DFT results

| compound | symmetry | system | method | result |
|---|---|---|---|---|
| CuAg2PO4 | P1 | Mo on the Cu site (MoCu) | r2SCAN, against HSE06's band edges | distance of the deepest charge transition level from the closer band edge 0.80 eV; defect PL peak position 0.19 eV; classical barrier for nonradiative carrier capture 0.01 eV |
| Rh3Si4 | Pnma | (201) surface | r2SCAN | work function 4.46 eV |